Within r²SCAN ΔSCF on r²SCAN+rVV10 geometries, a surface Zn atom (bonded to H and 3 O; 3.4 Å below the adsorbate-free surface's top heavy atom) beside intact adsorbed SiHCl3 on amorphous InGaZnO4 with 6.9 OH groups/nm² (coverage = 0.86/nm2) (remark: its lab check passed, but had no case like this; one small patch, and a learned potential made the glass; the surface is metastable, as it has a lower form; its calibration, in a metal, may not carry over; at best metastable, as a reacted form is lower; a bond of the surface opens) is found to have a core-level Zn 2p3/2 binding energy (from the vacuum level of the adsorbate-free surface, calibrated to one measured line) of 1026.09 eV.